compound & system & functional & remark & substitution energy E_sub [eV] \\
\hline
PdNb2Te6 & Ir_Nb defect in a sheet, 1 of 6 replaced & BEEF-vdW & doubtful: it includes the strain energy of another functional's geometry & 1.61 \\